DFT results

r²SCAN ΔSCF run on TaN(001)/m-HfO2(001)/TaN(001) stack, Ta atom (bonded to 1 O at 2.14 Å, 5 N at 2.20 to 2.40 Å and 2 Ta at 2.74 to 2.76 Å; in the electrode's outer plane) in a stack (remark: atoms' shifts narrowly missed their lab check; one small model of the interface; the stack has a lower, rebuilt form) finished: Ta 4f binding energy relative to gas-phase TaF5 (solid referenced to the Fermi level, gas to the vacuum level) = -11.66 eV, Ta 4f CLS vs. mean BE inside the electrode = 0.28 eV